Computed values

Formula  Space group  Case  Functional  Remark  Result
ScAgP2S6  P-31c  sheet, 1 layer  PBE+D3(BJ)  -  hole conductivity effective mass (directional harmonic mean) 0.762 m_e
TaTiC2  R-3m  (10-10) facet, film thickness 3.6 Å  PBEsol  -  WF 3.73 eV
CuGa2  -  thin (110)-oriented layer, roughly 10 Å in thickness, outermost Ga sites occupied by Co  LDA  -  WF 4.67 eV
Cu2SeSO8  Amm2  -  PBEsol  -  volume per atom 11.4 Å³ per atom
gold  I4/mmm  (001) facet, film thickness 5.7 Å  PBEsol  doubtful  average nearest-neighbor distance 2.753 Å; shortest interatomic contact 2.753 Å
AgTaS3  Pnma  Ca substituting for Ag, 25% Ca  PBEsol  -  lattice parameter a 9.914 Å; lattice constant b 3.471 Å; lattice constant c 13.17 Å; average distance from the dopant site to its 4 nearest neighbors 2.734 Å; change in cell volume per atom 4.948 %
ordered LiGeTa0.5Nb0.5O5  P2_1/m  -  SevenNet-l3i5 (machine-learned potential)  -  K0 96 GPa
NiPt3Si4  Pm  neutral native Ni interstitial, 32 atoms/cell  PBEsol  -  density of states within about 0.4 eV of the Fermi energy 0.268 states/eV per atom
NiPt5Si3  Amm2  (010) facet, film thickness 5.6 Å  PET-OMat-S (machine-learned potential)  -  γ_surf 1.49 J m-2
chromium silicon telluride  R-3  two-dimensional (2D) nanosheet, number of layers: 2  rev-vdW-DF2  -  VBM depth below vacuum 5.18 eV
SnPbSi3CGe4  Cm  (010) surface, 7.8 Å film  PW91  doubtful: it includes the strain energy of another functional's geometry  γ_surf 0.60 J m-2
WNbS4  P-6m2  P-for-S substitution (next to 3 W), substitution level 1/16  PBE  doubtful: it includes the strain energy of another functional's geometry  substitution energy 1.67 eV